Computed values

compound; symmetry; method; remark; result
ScNaSSe; R3m; SevenNet-l3i5 (machine-learned potential); without LO-TO splitting; highest Γ-point phonon frequency 312 cm^-1
stannite-type copper cobalt tin selenide; -; SCAN+rVV10; -; magnetic moment per atom 0.00 Bohr magnetons per atom